## hydroxylated (-111) surface of monoclinic HfO₂ with terminal and bridging OH coverages of 2.3 and 2.3 nm⁻², respectively, reaction O-H* + MoO2Cl2 → O-MoO2Cl* + HCl at a full inhibitor layer of (dimethylamino)trimethylsilane (bound by SiMe3(NMe2) + H* → SiC3H9* + C2H7N; 3.1 per nm²), 1.31 nm² cell
rev-vdW-DF2//r2SCAN+rVV10 results
remark: not checked against measurements; from a constrained structure, not a true saddle; the products lie above the transition state
apparent barrier (transition state vs. separated reactants): 1.19 eV
transition-state destabilization by the inhibitor (positive if raised), inhibited minus uninhibited surface at their respective best sites: 2.73 eV